OFR2 run on SrRh2SiGe in No. 67, Si-site Sb (Sb_{Si}), 1 in 6 (remark: doubtful: it includes the strain energy of another functional's geometry) finished: substitution energy E_sub = 0.62 eV
r²SCAN run on Au4In2SnSb in I4/mmm, Pb substituting for Sn, 1 in 4 finished: substitution energy E_sub = 0.12 eV
HSE run on rocksalt NbC, Nb-site In (In_{Nb}), 1 in 16 finished: substitution energy E_sub = 5.68 eV
PET-OMat-S (machine-learned potential) run on Au5CuBi in No. 123, Cu-site Ni (Ni_{Cu}), 1 in 4 finished: substitution energy E_sub = 0.46 eV
r²SCAN run on Zr4CuP in P4/mcc, S substituting for P, 1 in 4 finished: substitution energy E_sub = -0.13 eV
PET-MAD-S 1.6+D3(BJ) (machine-learned potential) run on 2H-WSe2, Se-site Sn (Sn_{Se}), 1 in 16 finished: substitution energy E_sub = 2.65 eV
PET-OMAD-S (machine-learned potential) run on ZrTiTe4 in P2/m, Sn substituting for Ti, 1 in 4 (remark: doubtful: it includes the strain energy of another functional's geometry) finished: substitution energy E_sub = 2.15 eV
optB88-vdW run on AuCu in No. 164, Cu-site Ag (Ag_{Cu}), 1 in 18 (remark: doubtful: it includes the strain energy of another functional's geometry) finished: substitution energy E_sub = -0.10 eV